DFT results

compound, space group, functional, sodium phonon band centre [cm-1], nickel phonon band centre [cm-1], hydrogen phonon band centre [cm-1]
NaNiH3, Pm-3m, r2SCAN, 208, 209, 1022